formula & space group & method & electronic density of states near the Fermi level (within about 0.2 eV) [states/eV per atom] \\
\hline
tetragonal LaAgPb2 & P4/nmm, No. 129 & LDA & 0.523 \\